First-principles data

Compound & Symmetry & Functional & Atomic volume [Å3/atom] \\
\hline
Co2(PO4)(OH) & Pnnm, no. 58 & r2SCAN+U & 11.2 \\